DFT results

compound & space group & case & method & remark & result \\
\hline
amorphous-phase InGaZnO$_4$ & - & Ga atom (with a share of the trapped electrons; neighbours O at 1.87, 1.90 and 1.93 Å; nearest metal Zn at 2.62 Å; 1.82 Å from the defect) at an O vacancy (charge 0; the missing O was bonded to 1 Ga and 3 Zn; nearest metals Zn at 1.7 Å, Zn at 1.8 Å, Ga at 1.8 Å, Zn at 2.6 Å and In at 3.4 Å) & LAK on r2SCAN geometries & such values missed their lab check; a learned potential made the glass & quadrupole coupling C_Q of ⁷¹Ga -15.6 MHz; field-gradient asymmetry η 0.38 \\
Cu at the fcc Rh Σ5 (310)[001] symmetric tilt GB & - & 1 solute atom per 0.91 nm² & RPBE & only its sign in r2SCAN was checked against measurements & Rice-Wang change in the work of separation per solute atom (negative if embrittling) (solute left where the cleavage finds it) -0.09 eV \\
Si–Si bond cleavage in the silicon cluster model SiH$_3$-SiH$_3$ by H$_3$PO$_4$ in water & - & 3 additional explicit water molecules, 1 M etchant, direct pathway without adduct formation & r2SCAN-D4/SMD//B3LYP-D4 & this method missed its lab check & Gibbs energy barrier at 25 °C (largest rise from the reactants or any minimum reached first) 126.6 kJ/mol; log10 of the Eyring rate per bond in s⁻¹ (25 °C, 1 mol/L of etchant) -9.4 \\
Si(100)-(2×1), with one H on each dimer atom & - & Hf(NO3)4 adsorbed, 1.18 nm² cell & rev-vdW-DF2//r2SCAN+rVV10 & not checked against measurements; a lower, reacted state exists & molecular adsorption energy (negative if bound) -0.48 eV \\
CuBe & Pm-3m & - & LAK & not checked against measurements & product ρλ of resistivity and mean free path (constant mean free path) 6.35 ×10⁻¹⁶ Ω m² \\
gas-phase reaction Ge(nPr)4 → Ge(nPr)3 + nPr & - & - & a collision-limit estimate on CCSD(T)//PBE0-D3(BJ) & not checked against measurements & log10 of an upper bound on the high-pressure rate constant in s⁻¹ (200 °C) -14.9; log10 of an upper bound on the high-pressure rate constant in s⁻¹ (300 °C) -8.5; log10 of an upper bound on the high-pressure rate constant in s⁻¹ (400 °C) -4.0 \\
methyl-functionalized amorphous SiO$_2$ representing SiOCH (Si-CH$_3$ density 2.8 nm⁻², OH density 1.4 nm⁻²) after the surface reaction O-H* + MoO$_2$Br$_2$ → O-MoO$_2$Br* + HBr & - & reaction MoO2Br* + H2 → MoHO2* + HBr, cell footprint 1.45 nm², gas pressure set to 10 Pa & transition-state theory on r2SCAN+rVV10 & not checked against measurements; one patch of a glass that a learned potential made; the slab may have a lower form & Arrhenius activation energy of the reaction from the adsorbed state (250 °C) 1.42 eV; log10 of the prefactor of the reaction from the adsorbed state in s⁻¹ (250 °C) 9.8; log10 of the rate constant of the reaction from the adsorbed state in s⁻¹ (250 °C) -3.9; log10 of the reverse rate constant in s⁻¹ (250 °C) 10.2; Arrhenius activation energy of desorption of the gaseous product (250 °C) 0.24 eV; log10 of the prefactor of desorption of the gaseous product in s⁻¹ (250 °C) 14.5 \\
an adatom of Pd on free-standing monolayer PdS2 (pentagonal) & - & - & rev-vdW-DF2 & - & most stable charge with Fermi level in mid gap 0.00 e \\
Cu (fcc) sigma-7 (321)[$\bar{1}$11] symmetric tilt grain boundary with Al solute & - & 1 solute atom per 0.96 nm² & r²SCAN & this method missed its lab check & segregation energy from a substitutional site in bulk Cu (negative if bound) (most stable site) -0.13 eV \\
cleavage of bromine from surface-bound SiH$_2$Br, with SiH$_2$ and Br both staying adsorbed, on tetragonal WSi$_2$(112) terminated by silicon & - & - & rev-vdW-DF2 & this method missed its lab check & activation barrier from the adsorbed reactant 0.41 eV \\
molybdenum (Mo) & Im$\bar{3}$m, cubic & unsupported 1.34-nm-thick nanosheet with (110) faces, made, thickness 6 ML, temperature 300 K, current direction [001] & PBEsol + non-self-consistent spin-orbit coupling on rescaled r2SCAN geometries & not checked against measurements & ballistic conductance per width (Fermi level shifted by -0.2 eV) 23.3 G₀/nm; ballistic conductance per width (Fermi level shifted by -0.1 eV) 23.9 G₀/nm; ballistic conductance per width (Fermi level shifted by +0.1 eV) 25.6 G₀/nm; ballistic conductance per width (Fermi level shifted by +0.2 eV) 27.2 G₀/nm \\
gas-phase reaction TiI(OMe)3 → TiI(OMe)2 + OMe & - & - & a collision-limit estimate on r2SCAN-D4//PBE0-D3(BJ) & not checked against measurements & log10 of an upper bound on the high-pressure rate constant in s⁻¹ (200 °C) -24.4; log10 of an upper bound on the high-pressure rate constant in s⁻¹ (300 °C) -16.7; log10 of an upper bound on the high-pressure rate constant in s⁻¹ (400 °C) -11.3 \\